DFT results

crystal & functional & remark & distance to the nearest Au atom (at its lowest site) [Å] & height above the clean surface's outermost atom (at its lowest site) [Å] & Bader charge (at its lowest site) [e] & magnitude of its Hirshfeld spin moment (at its lowest site) [μB] \\
\hline
single adsorbed iridium atom on (111)-oriented gold strained 3% in biaxial tension & r2SCAN+rVV10 & the adatom is metastable, as it's lower once it enters or rearranges the surface; functionals disagree on its spin & 2.54 & 1.54 & 0.03 & 1.18 \\